Simulation summary

HI-adsorbed hydroxylated m-ZrO2 (-111) surface, 4.5 bridging OH groups/nm², coverage 0.75 per nm², intact | r2SCAN+rVV10 (remark: at best metastable, as a reacted form is lower in r2SCAN+rVV10) | minimum I-Zr distance between adsorbate I and surface Zr: 3.31 Å | largest change in d(I–H) from the free to the adsorbed molecule: 0.009 Å
diamond cubic elemental silicon, Si_i–Sn_Si, net spin 0 μB at charge +2 and 1 μB at charge +1 | HSE06 (remark: one charge is never the lowest (negative U); from an extrapolated curve; such values missed their lab check) | reorganization energy in charge state +1, from the optimized geometry of charge state +2: 0.16 eV | S (q = +1, from the q = +2 geometry): 8.8
beta-SnLi, r2SCAN structure | HSE06 + Boltzmann transport with a constant mean free path (remark: the same calculation in r2SCAN missed its lab check) | low-field Hall coefficient R0 for H ∥ a at T = 295 K: 6.66 ×10⁻¹⁰ m³/C | low-field ordinary Hall coefficient RH at 295 K for B ∥ c: 2.07 ×10⁻¹⁰ m³/C | ordinary ⟨RH⟩ (295 K, B → 0, orientation average): 5.13 ×10⁻¹⁰ m³/C
CH2CHCHCHO(a) → CH2CHCHCO(a) + H(a) on the Ru(0001) facet | r2SCAN+rVV10//rev-vdW-DF2 (remark: the same calculation in rev-vdW-DF2 missed its lab check) | barrier height from the adsorbed reactant to the transition state: 0.23 eV
isolated Cl⁰–Rb⁰ atom pair, lowest electronic state found | scalar-relativistic r2SCAN | highest occupied orbital eigenvalue εH at 0.5 Å: -4.69 eV | highest occupied orbital eigenvalue εH at 0.6 Å: -3.94 eV | highest occupied orbital eigenvalue εH at 0.7 Å: -4.29 eV | highest occupied orbital eigenvalue εH at 0.8 Å: -4.07 eV | highest occupied orbital eigenvalue εH at 0.9 Å: -2.69 eV | highest occupied orbital eigenvalue εH at 1 Å: -1.82 eV
gas-phase dissociation GeMe(NH2)3 → Ge(NH2)3 + CH3 | ωB97M-V//ωB97X-D3(BJ) (remark: not checked against measurements) | BDE(0 K): 3.33 eV
a Si dangling bond (backed by three O) with added H near the interface of SiO2 on Si(001), 3.1 Å into the amorphous SiO2 from interface 1 | HSE06 (remark: one site in one model; a lower structure may be missing; this method missed its lab check) | binding energy (positive if bound) relative to interstitial H 2.3 Å into the amorphous SiO2 (Fermi level at the VBM of Si): 2.70 eV | binding energy (positive if bound) relative to interstitial H 2.3 Å into the amorphous SiO2 (Fermi level at mid-gap of Si): 3.52 eV
bare CsCl-type ScAl(110) with an atomically flat surface, 128 Å² surface cell | r2SCAN (remark: the bare face reconstructs in this cell) | Δd12: -0.3 %
O on S's site in free-standing monolayer SnS (puckered) | r2SCAN+rVV10 with spin–orbit coupling (remark: an unsure charge correction; such values missed their lab check) | transition level (0/2+) above Ev: -0.29 eV | transition level (0/2+) below Ec: 2.07 eV | defect level ε(+2/0) with respect to the vacuum level: -5.25 eV
the gas-phase dissociative electron attachment e⁻ + SnH3Me → SnH3⁻ + CH3 | PBE0-D3(BJ)//ωB97X-D3(BJ) (remark: not checked against measurements) | Eth (thermochemical, 0 K): 1.01 eV
Al single atom + V_S(top) in free-standing GaS monolayer | RPBE on r2SCAN+rVV10 geometries (remark: not checked against measurements; a trap on the path costs more to leave; from below, a trap on the path costs more to leave) | activation energy for passing through the sheet from above, starting from the landing site: 1.54 eV | Eb(bottom→top) through the sheet, referenced to the landing site: 1.42 eV
barium silicide (space group P6/mmm), r2SCAN structure | LAK (remark: the lattice has imaginary phonons at 295 K in one or more functionals) | average Fermi velocity: 7.16 ×10⁵ m/s
short-circuited Pt(111)/wurtzite AlN(0001)/Pt(111) capacitor, 8 cation planes thick, fcc Pt strained to fit the film, abrupt single-domain model, planes counted from the interface that the polarization points away from | r2SCAN+rVV10 (remark: not checked against measurements; an electrode reconstructed) | layer-resolved density of states at EF for cation layer 7: 0.0049 per eV per cation | layer-resolved density of states at EF for cation layer 8: 0.0093 per eV per cation
HCOO(ads) on W(110), 1.14 nm² cell | rev-vdW-DF2 | surface work function at 0.9 adsorbates/nm²: 4.92 eV | Bader net charge per adsorbed species (mean) at 0.9/nm²: -1.55 e | surface work function at 7.0 adsorbates/nm²: 3.16 eV | Bader net charge per adsorbed species (mean) at 7.0/nm²: -0.69 e | surface work function at 7.9 adsorbates/nm²: 4.49 eV | Bader net charge per adsorbed species (mean) at 7.9/nm²: -0.65 e
gaseous SiCl4, name: silicon tetrachloride | PBE0-D3(BJ)//ωB97X-D3(BJ) (remark: not checked against measurements) | vertical detachment energy of the anion: 2.90 eV
wurtzite AlN with Sc on 41.7% of the cation sites, with the dopants filling whole columns along c, stress-free, Al28Sc20N48 cell, single domain | HSE06 | elastic constant C11: 304 GPa | elastic constant C12: 155 GPa | elastic constant C13: 135 GPa | elastic constant C33: 180 GPa | elastic constant C44: 109 GPa
gas-phase ion-pair formation e⁻ + PhNMe2 → C7H8N⁺ (SMILES C[N]c1ccccc1) + CH3⁻ + e⁻, parent molecule: N,N-dimethylaniline | PBE0-D3(BJ)//ωB97X-D3(BJ) (remark: not checked against measurements) | Eth (thermochemical, 0 K): 10.64 eV
3C-SiC (space group F-43m), K on C's site, charge +3, no free-carrier scattering, 1e20 defects/cm³ | HSE06 (partly with r2SCAN force constants) + T-matrix and Boltzmann transport (remark: the same calculation in r2SCAN missed its lab check on dopants that give free carriers; may not be converged in the phonon mesh; from a small supercell, whose images affect the defect strongly) | lattice thermal conductivity at room temperature with defect scattering from the mass difference only: 363 W/m·K
a-InGaZnO (In:Ga:Zn = 5:1:6), In atom (neighbours O at 2.12, 2.15, 2.17 and 2.26 Å; H at 1.85 Å; nearest metal Zn at 3.14 Å; 1.85 Å from the defect) at an O vacancy holding two H (charge 0; as two H on metals; the missing O was bonded to 1 In, 1 Ga and 1 Zn; nearest metals Zn at 1.9 Å, Ga at 1.9 Å, In at 2.3 Å, Zn at 3.4 Å and Zn at 3.5 Å) | HSE06 on r2SCAN geometries (remark: such values missed their lab check, which had only other elements; a learned potential made the glass) | ¹¹⁵In C_Q: -178 MHz | asymmetry parameter of the nuclear quadrupole interaction: 0.68
wurtzite zinc monoxide (space group P63mc), Sn_Zn–S_O, charge +2, C3v symmetry | r2SCAN (remark: further local modes may be missing) | interatomic distance d_S–Zn from the defect S, averaged over 3 adjacent Zn atoms: 2.289 Å | total spin magnetic moment: 0 μB
fluorinated beta-Ga2O3(010), 11.6 F/nm², top Ga atom (originally bonded to 3 F and 2 O) carrying 2 acac (the surface has 2 F fewer), 1.37 nm² cell | r2SCAN+rVV10 (remark: a state may be metastable; the surface is metastable, as it has a lower form) | Bader net atomic charge (NAC) of Ga: 2.10 e | total net charge on the ligands (Bader): -1.17 e | Δz of the Ga atom (positive outward): 0.13 Å | length of the shortest bond between Ga and a surface atom: 1.90 Å | no. of Ga-surface bonds left: 4
clean Ge(001)-(2×1) surface, reaction BH3(g) → BH2* + H* (dissociative adsorption; BH2 goes to the Ge atom and H to the Si atom) at the two atoms of one dimer (bare Ge and bare Si), 2.56 nm² cell | rev-vdW-DF2//r2SCAN+rVV10 (remark: r2SCAN+rVV10 missed its lab check on barriers; other bonds change too) | reverse barrier: 0.32 eV
aqueous [Sn(H2O)5]²⁺, roughly square pyramidal, singlet | B3LYP-D4/C-PCM with no outer waters | highest harmonic frequency: 3817 1/cm
t-Hf0.5Zr0.5O2 (110) slab in vacuum (P42/nmc, 6 cation layers), indexed on a 3.6 × 3.6 × 5.2 Å cell, Hf and Zr in alternate planes, 1×2 cell, bare, held to its symmetry | r2SCAN on r2SCAN+rVV10 geometries (remark: not checked against measurements; keeps its phase only while its symmetry is held) | surface energy σ (mean of both faces): 1.84 J/m² | E − E(bulk monoclinic P21/c): 615.2 meV per cation | absolute vacuum-level difference between the two surfaces: 0.00 eV
reaction RuF(CO)4⁺(g) → RuF(CO)3⁺(g) + CO(g) | ωB97M-V//ωB97X-D3(BJ) (remark: not checked against measurements) | fragmentation energy at 0 K: 1.44 eV
amorphous InGaZnO4 generated with a cooling rate of 3 K/ps, In atom (bonded to 5 O; 2.48 Å from the defect) at interstitial H (charge +1; as a hydroxyl; nearest metals Zn at 2.4 Å, Zn at 2.4 Å, In at 2.5 Å, Ga at 2.6 Å and Ga at 2.9 Å) | r2SCAN (remark: not checked against measurements; a learned potential made the glass; includes a lasting rearrangement of the glass; without the cell's charged background, about 0.2 eV higher per unit of positive charge; with the core hole its sign may differ) | In 1s XPS binding energy shift (initial-state approximation) referenced to the mean of all In sites in the defect-free film: 0.14 eV | initial-state ΔBE(In 1s) vs. the same atom without the defect: 0.16 eV
Al(CH3)3Br(a) → Al(CH3)3(a) + Br(a) on the Mo(110) facet | harmonic transition-state theory on rev-vdW-DF2 (remark: this method missed its lab check on barriers; the path may rise further; only an estimate, as no saddle converged; further bonds break past the saddle) | log10 of the site-normalized backward rate constant in s⁻¹ at unit coverages, 300 °C: 3.1
Zn-substituted polar orthorhombic Hf0.5Zr0.5O2 with Zn on 9.38% of cation sites and 4.69% of the O sites vacant to compensate it, stress-free, one quasi-random Zr15Hf14Zn3O61 cell, single domain, axis 1 the long one and 3 along the polarization as counted from fluorite | r2SCAN (remark: not checked against measurements; linear only in small strains) | elastic constant C11: 324 GPa | elastic constant C22: 355 GPa | elastic constant C33: 356 GPa | elastic constant C23: 120 GPa | elastic constant C13: 100 GPa | elastic constant C12: 129 GPa
isolated As⁰–Kr⁰ atom pair, lowest electronic state found, relative to the separate atoms | scalar-relativistic ωB97M-V (remark: not checked against measurements) | pair interaction energy at an interatomic distance of 0.3 Å: 7704.7 eV | pair interaction energy at an interatomic distance of 0.35 Å: 5170.6 eV | pair interaction energy at an interatomic distance of 0.4 Å: 3618.1 eV | pair interaction energy at an interatomic distance of 0.45 Å: 2579.5 eV | pair interaction energy at an interatomic distance of 0.5 Å: 1892.5 eV | pair interaction energy at an interatomic distance of 0.6 Å: 1080.0 eV
isolated slab with 8 metal-atom layers built from bulk P21/c HfO2 in the (111) orientation, with 4 × (O replaced by 2 F) on each face per 49 Å² cell | one-shot HSE06 on r2SCAN+rVV10 orbitals and geometries (remark: not checked against measurements; the k-mesh can miss a band edge) | energy from the valence band maximum to the vacuum level (average of both surfaces): 10.72 eV | electron affinity referenced to the mean vacuum level of the two surfaces: 4.88 eV | calculated E_gap (counting any surface states): 5.83 eV
In-Ga-O in the amorphous phase (In:Ga at. ratio 1:1), Ga atom (bonded to 5 O; 3.28 Å from the defect) at an O vacancy (charge +2; the missing O was bonded to 2 In and 1 Ga; nearest metals In at 2.1 Å, In at 2.7 Å, Ga at 3.0 Å, Ga at 3.1 Å and Ga at 3.2 Å) | r2SCAN (remark: such values missed their lab check; a learned potential made the glass; includes a lasting rearrangement of the glass) | nuclear quadrupole coupling constant C_Q of ⁷¹Ga: -8.8 MHz | asymmetry parameter of the nuclear quadrupole interaction: 0.86
the gas-phase dissociative electron attachment e⁻ + Y(OH)2 → Y(OH) + OH⁻ | r2SCAN-D4//ωB97X-D3(BJ) (remark: not checked against measurements) | Eth (thermochemical, 0 K): 3.64 eV